Calculated properties

Within optB88-vdW//rev-vdW-DF2, the reaction IrCp(CO)2* + O* → Ir(cyclo[CCHCHCHCH])(CO)2* + OH* on Ir(111) precovered with 5.0 O per nm² (supercell area of 1.61 nm²) (remark: the same calculation in rev-vdW-DF2 missed its lab check on clean surfaces' barriers; the clean surface's cell may differ in width) is found to have an energy of the transition state less that on the clean surface, both relative to the gas of 0.83 eV.
Within r2SCAN with HSE06 band edges, Ag substituting for Be in wurtzite beryllia (remark: a further charge may be stable; the carriers may be the host's own; a charge may not be stable; this method missed its lab check) is found to have a highest stable charge of 2 e.
A complex of a Si antisite on the C site and Sc substituting for Si in 4H-carborundum (space group P6₃mc) (4H polytype, charge 0, spin 1/2, on the quasi-cubic site of C and the quasi-cubic site of Si, about C3v symmetry, nucleus: Si with 3 Si at 2.17 to 2.18 Å and 1 Sc at 2.53 Å, part of the defect and with the most spin) was studied in DD-PBE0 on HSE06 geometries (remark: the isotropic part lacks core polarization), where its isotropic ²⁹Si hyperfine coupling a equals -123 MHz and its axial ²⁹Si hyperfine coupling b (A∥ = a + 2b) equals -64.0 MHz.
Within DD-r2SCAN, an O vacancy defect in α-stannous oxide (spin magnetic moments of 1 and 0 μB in charge states +1 and 0, respectively) (remark: one charge is never the lowest (negative U); such values missed their lab check) is found to have a vertical emission energy if radiative (electron capture at charge +1) of 0.22 eV and a vertical photoionization energy (hole release from charge +1) of 0.84 eV.
Within optB88-vdW//rev-vdW-DF2, RhCl(CO)₂* → RhCl(CO)* + CO* on Al/Rh-terminated RhAl(110) with 15.8 Rh/nm² preadsorbed (supercell area of 1.01 nm²) (remark: the same calculation in rev-vdW-DF2 missed its lab check on clean surfaces' barriers; the surface itself rearranges) is found to have an activation barrier from the adsorbed reactant of 0.20 eV and an energy of the transition state relative to the gas-phase reactant of -3.81 eV.
Within HSE06, H_i point defect near the interface of a-HfO₂ on a-SiO₂ (within amorphous HfO₂, 0.1 Å off interface 1, attached to 1 O in charge state q = +1, to 1 Si in charge state q = -1, electron chemical potential at the VBM of a-HfO₂, H₂ molecules as reference) (remark: one site in one model; the H stays a proton, with its electrons on the stack's own atoms; not checked against measurements) is found to have a formation energy (charge 0) of 2.15 eV.
Within PBEsol, rock salt Al0.75Sc0.25N with Ca on 8.33% of the cation sites and Ti on 8.33% of the cation sites (stress-free, one quasi-random Al28Sc12Ti4Ca4N48 cell) (remark: not checked against measurements) is found to have a lattice constant a of 4.263 Å.
Within r2SCAN, an O atom (bonded to 3 In and 1 Zn; 3.15 Å from the defect) at an O vacancy holding two H (charge 0; as two H on metals; the missing O was bonded to 3 In; nearest metals In at 2.0 Å, In at 2.3 Å, In at 2.5 Å, Zn at 2.9 Å and In at 3.4 Å) in amorphous InZnO_x (In/Zn = 5/1) (remark: such values missed their lab check; a learned potential made the glass; the sign means little, as η is near 1) is found to have a quadrupole coupling C_Q of ¹⁷O of -2.95 MHz and a field-gradient asymmetry η of 0.91.
Within LAK on r2SCAN geometries, an In atom (bonded to 6 O at 2.04 to 2.32 Å) in a-InGaZnO (In:Ga:Zn = 3:2:1) (quenched sample no. 8, free of defects) (remark: such values missed their lab check, which had only other elements; a learned potential made the glass) is found to have a quadrupole coupling C_Q of ¹¹⁵In of -286 MHz.
Within PBE0-D3(BJ)/SMD//B3LYP-D4, HF-mediated In–P bond scission in the InP model cluster InCl₂(H₂O)-PH₂ in water (3 extra explicit H2O, [etchant] = 1 M, incoming ligand coordinates to the metal first) (remark: this method missed its lab check; the change with temperature is unreliable; the metal has fewer neighbors than in many solids, so may react far more easily than its film; the metal may hold too few waters; ωB97M-V's barriers on metals are below measured ones) is found to have a log10 of the Eyring rate per bond in s⁻¹ (80 °C, 1 mol/L of etchant) of 2.0.
Within DD-r2SCAN, Ni at an interstitial site in monoclinic hafnium dioxide (space group P2₁/c) (charge-state-specific ground-state geometry) (remark: not checked against measurements) is found to have a relaxation volume (charge +2, Fermi level at the valence band top) of 5.5 Å³, a relaxation volume (charge +2, Fermi level at the conduction band bottom) of 8.0 Å³, a slope of the formation energy with tensile biaxial strain in the (001) plane (charge +2, Fermi level at the valence band top) of -128 meV/% and a slope of the formation energy with tensile strain under uniaxial stress along [100] (charge +2, Fermi level at the valence band top) of -40 meV/%.
Within r2SCAN-D4//ωB97X-D3(BJ), the gas-phase reaction Ta(OH)Cl₄ + H₂O → Ta(OH)₂Cl₃ + HCl (remark: the same calculation in ωB97M-V missed its lab check on activation energies; the saddle lies below the separated products) is found to have an activation enthalpy at 298 K (from separated reactants, singlet path) of -9.3 kJ/mol.